Cs$_2$Ba$_2$PAs [P4mm, no. 99] / DFT (PBEsol) / frequency of the lowest Γ-point optical mode (negative values denote imaginary frequencies): 20.42 cm-1
KAg$_3$HfTe$_4$ [P$\bar{4}$3m, no. 215] / DFT (LDA) / frequency of the lowest Γ-point optical mode (negative values denote imaginary frequencies): 32.85 cm-1
CsLiZnF$_6$ [P$\bar{3}$1c, no. 163] / PET-MAD-S 1.6 (machine-learned potential) / frequency of the lowest Γ-point optical mode (negative values denote imaginary frequencies): 38.07 cm-1
Co$_4$ZnIn$_3$ [P4/mmm, no. 123] / HISS / frequency of the lowest Γ-point optical mode (negative values denote imaginary frequencies): 86.39 cm-1